Q: What does r²SCAN give for neutral interstitial Cu (Cu_i) in SrAuAs (P6_3/mmc, #194) (24-atom supercell, elemental reference states)?
A: The defect formation enthalpy ΔH_f is 2.2 eV.

Task: estimate the MACE-MPA-0 (machine-learned potential) result for a neutral Pd vacancy (site 1 of 2) in TiPd3 (I4/mmm) (32-atom cell, Pd-rich).
Answer: defect formation enthalpy ΔH_f 1.6 eV

Task: estimate the HSE result for a neutral Ti vacancy (VTi) (site 2 of 3) in ZrTi5C6 (P-3m1, #164) (48-atom supercell, elemental reference states) (remark: doubtful: it includes the strain energy of another functional's geometry).
Answer: defect formation enthalpy ΔH_f 10.6 eV

Task: estimate the N12 result for a neutral P vacancy (VP) (site 1 of 2) in Ga6N3P2As (Pm, #6) (24-atom supercell, elemental reference states) (remark: doubtful: it includes the strain energy of another functional's geometry).
Answer: defect formation enthalpy ΔH_f 2.5 eV

Q: What does r²SCAN+rVV10+SOC give for a neutral Te vacancy (VTe) in Pb2CdSeTe2 (P-3m1, #164) (24-atom supercell, elemental reference states) (remark: doubtful: it includes the strain energy of another functional's geometry)?
A: The defect formation enthalpy ΔH_f is 2.1 eV.

Q: What does PET-OMat-S (machine-learned potential) give for a neutral As vacancy (VAs) (site 1 of 2) in RbKPb2As2 (P3m1, #156) (24-atom supercell, elemental reference states)?
A: The defect formation enthalpy ΔH_f is 0.9 eV.

Q: What does PET-MAD-S 1.6 (machine-learned potential) give for a neutral Sn vacancy in Ca2Pd4InSn (P-3m1) (32-atom cell, from the pure elements)?
A: The defect formation enthalpy ΔH_f is 2.7 eV.

Q: What does PET-OMat-S (machine-learned potential) give for a neutral Pd vacancy (next to 12 Pd) in Pd7Te (Fm-3m) (32-atom cell, Te-rich)?
A: The defect formation enthalpy ΔH_f is 1.2 eV.

Task: estimate the HSE result for a neutral Sc antisite on the As site (ScAs) in SrScAs (P4/nmm, #129) (48-atom supercell, elemental reference states) (remark: doubtful: it includes the strain energy of another functional's geometry).
Answer: defect formation enthalpy ΔH_f 5.2 eV

Task: estimate the r²SCAN+SOC result for a neutral C interstitial in CaTaGe (P4/nmm) (24-atom cell, from the pure elements) (remark: doubtful: it includes the strain energy of another functional's geometry).
Answer: defect formation enthalpy ΔH_f -0.7 eV

Q: What does r²SCAN give for a neutral Sr vacancy (VSr) (3-fold site) in Sr4N2HBr (R-3m, #166) (32-atom supercell, elemental reference states)?
A: The defect formation enthalpy ΔH_f is 4.4 eV.

Task: estimate the PET-OMAD-S (machine-learned potential) result for a neutral Zn vacancy (VZn) (site 3 of 3) in Y6Zn5Al (Cmmm, #65) (36-atom supercell, elemental reference states).
Answer: defect formation enthalpy ΔH_f 1.3 eV

Task: estimate the PET-MAD-S 1.6 (machine-learned potential) result for a neutral Sr-on-Ba antisite (next to 4 Ba and 4 Sr) in Ba5Sr4 (I4/mmm) (27-atom cell, Ba-rich).
Answer: defect formation enthalpy ΔH_f 0.0 eV

Task: estimate the GGA-PBEsol result for a neutral Cu vacancy in Hf4RhCu (P4/mmm) (24-atom cell, from the pure elements).
Answer: defect formation enthalpy ΔH_f 1.4 eV

Q: What does GGA-PBEsol give for a neutral N vacancy (next to 2 Co) in Ca2CoNiN2 (Pmmm) (24-atom cell, from the pure elements)?
A: The defect formation enthalpy ΔH_f is 3.9 eV.

Q: What does r²SCAN give for a neutral Ge vacancy (VGe) in Mn2CuGe (P4/mmm, #123) (32-atom supercell, elemental reference states)?
A: The defect formation enthalpy ΔH_f is 2.0 eV.

Task: estimate the rev-vdW-DF2 result for neutral interstitial In (In_i) in In5GaS8 (I-4, #82) (28-atom supercell, elemental reference states) (remark: doubtful: it includes the strain energy of another functional's geometry).
Answer: defect formation enthalpy ΔH_f 0.9 eV

Q: What does GGA-PBEsol give for a neutral W-on-Mn antisite in NbWMn4 (F-43m) (24-atom cell, from the pure elements)?
A: The defect formation enthalpy ΔH_f is 1.0 eV.

Q: What does MACE-MPA-0 (machine-learned potential) give for a neutral Sb vacancy (VSb) (site 1 of 2) in Ga7P2As3Sb2 (P1, #1) (28-atom supercell, elemental reference states)?
A: The defect formation enthalpy ΔH_f is 2.0 eV.

Q: What does GGA-PBEsol give for a neutral H interstitial in Ba2NH (R3m) (28-atom cell, from the pure elements)?
A: The defect formation enthalpy ΔH_f is -0.1 eV.

Task: estimate the HSE result for a neutral Mo vacancy (VMo) (site 2 of 2) in TaWMo2N4 (C2, #5) (24-atom supercell, elemental reference states) (remark: doubtful: it includes the strain energy of another functional's geometry).
Answer: defect formation enthalpy ΔH_f -1.8 eV

Task: estimate the r²SCAN-L result for a neutral Si vacancy (VSi) (site 5 of 7) in Ge2Si7C (R3m, #160) (30-atom supercell, elemental reference states) (remark: doubtful: it includes the strain energy of another functional's geometry).
Answer: defect formation enthalpy ΔH_f 1.2 eV

Q: What does HSE give for a neutral C vacancy (VC) (next to 3 Hf and 3 Ti) in Hf2WTiC4 (R3m, #160) (32-atom supercell, elemental reference states) (remark: doubtful: it includes the strain energy of another functional's geometry)?
A: The defect formation enthalpy ΔH_f is 1.1 eV.

Q: What does r²SCAN+D3(BJ)-ATM+SOC give for a neutral Au antisite on the Pt site (AuPt) (site 2 of 3) in Mg2Pt5Au (Pbam, #55) (32-atom supercell, elemental reference states) (remark: doubtful: it includes the strain energy of another functional's geometry)?
A: The defect formation enthalpy ΔH_f is 0.1 eV.